DFT results

Compound; Symmetry; System; Theory; Remark; Result
tetragonal Al3GaN6Sc2; P4mm; Ca_{Sc} (site 1 of 2), 1 in 8; PET-OMat-S (machine-learned potential); -; energy of substitution 3.66 eV
MgCdTi2N4; Pc; -; PET-OMat-S+D3(BJ) (machine-learned potential); -; Θ_D (elastic) 473.4 K
Ba6Mg2In; Fmmm; (100) surface, 12.1 Å film; HSEsol; -; work function Φ 2.56 eV
hexagonal Mg3Pd2RuSn3; P-62m; -; r²SCAN; -; formation energy per atom -0.43 eV/atom
monoclinic ordered In0.75Ga0.125Al0.125N; Pm; neutral V_{N} (site 6 of 8), 32-atom cell; r²SCAN; doubtful; "total magnetization of the cell 0.500 μB; largest atomic spin magnetic moment 0.019 μB"
monoclinic Mo7Ti; P2/m; -; PBEsol; -; electronic density of states near the Fermi level (within about 0.4 eV) 0.601 states/eV per atom
L12 AuCu3; Pm-3m; As_{Cu}, 1 in 24; r2SCAN+rVV10; -; energy of substitution 0.75 eV
GaPt3Ag12; Im-3m; -; r²SCAN; -; "electronic density of states near the Fermi level (within about 0.4 eV) 0.259 states/eV per atom; ΔE_mix vs. Pm-3m PtAg3 and Pm-3m GaAg3 -14.78 meV/atom"
tetragonal Co3Ga; I4/mmm; (100)-oriented surface, 7.2 Å film; r2SCAN+rVV10; -; magnetic moment per atom 1.29 μ_B/atom
orthorhombic Lu2Te3; Fddd; neutral V_{Lu} (site 2 of 2), 40-atom cell, Te-rich; r²SCAN; doubtful; energy of formation 2.04 eV
tetragonal ordered In0.2Al0.8P0.4As0.6; I-4m2; Zn_{In}, 1 in 5; r2SCAN+rVV10; doubtful: the moment doesn't fit the electron count, so bands are partly filled on this k-mesh; "total magnetization of the cell 0.630 μB; largest atomic spin magnetic moment 0.042 μB"
tetragonal In3PtY4; P4/mmm; (110)-oriented surface, 10.0 Å film; r²SCAN; doubtful; electronic density of states near the Fermi level (within about 0.2 eV) 0.595 states/eV per atom
hexagonal Ir3Pt3V2; P-6m2; -; MS1; doubtful: the cells may be in different spin or electronic states, so their differences needn't come from the stated change; electronic density of states near the Fermi level (within about 0.4 eV) 0.810 states/eV per atom
tetragonal MnTa2W; P4/mmm; -; MACE-MPA-0 (machine-learned potential); -; V/N 15.9 Å^3/atom
rhombohedral As2PtRb4; R-3m; -; AM05; -; electronic density of states near the Fermi level (within about 0.2 eV) 0.981 states/eV per atom
trigonal Pt4S3Se7Ti; P3m1; As_{S} (site 1 of 3), 1 in 9; rVV10; -; electronic density of states near the Fermi level (within about 0.4 eV) 0.327 states/eV per atom